Calculated properties

crystal	space group	system	theory	electronic density of states near the Fermi level (within about 0.4 eV) [states/eV per atom]
NbWS2Se2	P3m1	neutral Se vacancy (next to 3 W), 24-atom cell	GFN1-xTB (tight binding)	0.582